DFT results

rev-vdW-DF2 predicts that the conversion of Ta(CH$_3$CH(CH$_2$)CH$_3$)F$_4$* + H* to TaF$_4$* + CH$_3$CH(CH$_3$)CH$_3$* over the Al-terminated (110) surface of Al$_3$Ta has a TS Ta···C distance (bond cleavage) of 2.44 Å, a C···H distance in the TS geometry (bond making) of 1.36 Å, an imaginary frequency of the transition state (magnitude, rigid slab) of 557 cm^-1, a Q$_{ads}$^TS (Bader, net) of -1.87 e and a ΔE$_{ZPE}$‡ for the forward reaction of 0.01 eV.

rev-vdW-DF2 gives Ta(CH$_3$)(NH$_2$)Cl$_2$* dissociation into Ta(NH$_2$)Cl$_2$* + CH$_3$* on the nitrogen-terminated (10$\bar{1}$1) surface of ε-TaN (remark: the barrier may be too low, as DFT didn't follow the whole path) a TS Ta···C distance (bond cleavage) of 3.04 Å, an imaginary frequency of the transition state (magnitude, rigid slab) of 113 cm^-1, a Q$_{ads}$^TS (Bader, net) of -0.41 e and a ΔE$_{ZPE}$‡ for the forward reaction of -0.03 eV.